Calculated properties

HSE06@PBE run on Pb2CaWO6 (Fm-3m) finished: computed band gap Eg = 4.06 eV
LDA run on SnGeSe2, nanosheet, uniaxial Δa/a0 = +2%, with a the shortest lattice vector (remark: doubtful) finished: electron affinity = 3.87 eV